First-principles data

At the r²SCAN level, CaGePt in P2$_1$3 shows a net spin moment of 0.00 μB/atom.

At the r²SCAN level, NaLi2Ca3Mg3SbAs2Te3 in P3m1 shows a net spin moment of 0.00 μB/atom.

At the r²SCAN level, WC-type zirconium monosulfide shows a net spin moment of 0.00 μB/atom.

At the r²SCAN level, B$_3$FeV in Cmcm shows a net spin moment of 0.00 μB/atom.

According to r2SCAN+rVV10, ordered BeTe$_{0.5}$Se$_{0.5}$ in Pna2$_1$ has a net spin moment of 0.00 μB/atom.

At the r2SCAN+rVV10 level, AlPSi$_2$ in R3m shows a net spin moment of 0.00 μB/atom.

At the r2SCAN+rVV10 level, NaSbSe2 in R-3m shows a net spin moment of 0.00 μB/atom.

At the r²SCAN level, O$_6$PbSn$_2$ in Pbcn shows a net spin moment of 0.00 μB/atom.

At the r2SCAN+U level, B$_2$MnO$_6$Si in R-3 shows a net spin moment of 0.00 μB/atom.

According to r²SCAN, Br$_2$Cl$_2$MgNaRb in Pmc2$_1$ has a net spin moment of 0.00 μB/atom.

At the r²SCAN level, CaMg$_4$O$_5$ in R-3m shows a net spin moment of 0.00 μB/atom.

According to HSE, InNaTe$_2$ in R-3m has a net spin moment of 0.00 μB/atom.

According to HSE, AlAs$_2$AuLi$_2$ in Pna2$_1$ has a net spin moment of 0.00 μB/atom.

At the r²SCAN level, C$_6$ClSr in P-3m1 shows a net spin moment of 0.00 μB/atom.

According to r²SCAN, K$_2$SnTe$_3$ in Cmcm has a net spin moment of 0.00 μB/atom.

According to r²SCAN, NbO$_6$TiV in C2/m has a net spin moment of 0.00 μB/atom.

According to r2SCAN+U, BaCo$_2$MnO$_6$ in R-3 (remark: the magnetic order is undecided) has a net spin moment of 0.30 μB/atom.

According to r2SCAN+rVV10, Au$_2$Hg in Immm has a net spin moment of 0.00 μB/atom.

At the r²SCAN level, PdF2-type magnesium fluoride shows a net spin moment of 0.00 μB/atom.

At the r2SCAN+rVV10 level, H$_3$Rh in Cmcm shows a net spin moment of 0.00 μB/atom.

At the r²SCAN level, CaPd2In in Fm-3m shows a net spin moment of 0.00 μB/atom.

According to r²SCAN, CaLu$_2$O$_4$ in Fd-3m has a net spin moment of 0.00 μB/atom.

At the rev-vdW-DF2 level, BF$_4$NO$_3$S in P1 shows a net spin moment of 0.00 μB/atom.

At the r2SCANh level, As$_4$GaLi in P4$_1$ shows a net spin moment of 0.00 μB/atom.

At the r²SCAN level, C$_2$Mo$_3$ in C2/m shows a net spin moment of 0.00 μB/atom.

According to r2SCANh, AuLaO$_2$ in R-3m has a net spin moment of 0.00 μB/atom.

At the GGA-PBEsol level, P$_5$Sc$_4$Zr in P6$_3$/mmc shows a net spin moment of 0.00 μB/atom.

According to r²SCAN, CaCo$_2$NiO$_6$ in P6$_3$/m has a net spin moment of 0.00 μB/atom.

At the r²SCAN level, HfMoO$_7$Ti in Cmcm shows a net spin moment of 0.00 μB/atom.

At the HSE level, Be$_3$Ca$_2$FN$_3$ in Cmce shows a net spin moment of 0.00 μB/atom.

According to r²SCAN, CuGa$_2$Mn$_4$ in I4/mmm has a net spin moment of 0.00 μB/atom.

At the r²SCAN level, AuSbSr$_2$ in Fm-3m shows a net spin moment of 0.00 μB/atom.